Compound; System; Theory; Remark; Result
SiO2(101) surface (α-cristobalite) bearing 4.9 OH/nm² as single silanols; reaction O-H* + MoCl5 → O-MoCl4* + HCl (first ligand exchange), periodic surface cell, 1.63 nm²; transition-state theory on RPBE//r2SCAN+rVV10; r2SCAN+rVV10 missed its lab check on barriers; "log10 of the number of barrier crossings per second per free site from the gas at 1 Torr, 100 °C -15.6; log10 of the number of barrier crossings per second per free site from the gas at 1 Torr, 200 °C -12.5; log10 of the number of barrier crossings per second per free site from the gas at 1 Torr, 300 °C -10.5; log10 of the number of barrier crossings per second per free site from the gas at 1 Torr, 400 °C -9.1"
MoCl2 adsorbed on Mo(110) with an I precoverage of 6.2 nm⁻²; cell cross-section 1.12 nm^2; rev-vdW-DF2; -; "nearest-neighbour distance from adsorbate Mo to surface Mo 2.68 angstrom; minimum adsorbate–surface Cl–Mo distance 2.46 angstrom; largest Mo-Cl bond length inside the adsorbate 2.44 angstrom"